Within HSE, BrCs5H4 in C2/m is found to have a V/N of 36.8 Å3/atom.
Ba3O3Sr in R3m was studied in MACE-MPA-0 (machine-learned potential), where its V/N equals 31.5 Å3/atom.
Within r²SCAN, K2CdGeSe4 in I-4 is found to have a V/N of 30.8 Å3/atom.
Within r2SCAN-L, B3GaIn4Sb8 in P3m1 is found to have a V/N of 27.7 Å3/atom.